DFT results

r2SCAN predicts that KMnP₂S₇ in C2 has a D(E) averaged from about 0.4 eV below to about 0.4 eV above EF of 0.131 states/eV per atom, a spin polarisation in the vicinity of the Fermi level of 99.97 % and a maximum site-projected spin moment of 3.679 μB.
PBE gives HfO₂ (hafnium oxide) in Pca2₁ a bulk modulus B of 204 GPa. In the lab, HfO2 (PbCl2 type, Pnma) shows a bulk modulus of 340 GPa.
LDA gives intermetallic Au₂HgPb in P6̄m2 (at 0.5 GPa) an average volume per atom of 23 Å^3/atom.
PBEsol predicts that CuZn₂GaS₄ (copper zinc gallium sulfide) in I4̄2m has a CBM effective mass of 0.15 m_0.